- Ga3Sn4 in C2/m: r2SCAN elastic constant (C11) 83.1 GPa, elastic constant (C12) 37.2 GPa, elastic constant (C13) 43.9 GPa, elastic constant (C22) 84.8 GPa, elastic constant (C23) 45.7 GPa, elastic constant (C33) 77.0 GPa